We ran r²SCAN+rVV10 on HgZnSn2P4 [No. 121] and found that its net magnetic moment μ is 0.00 μB/atom.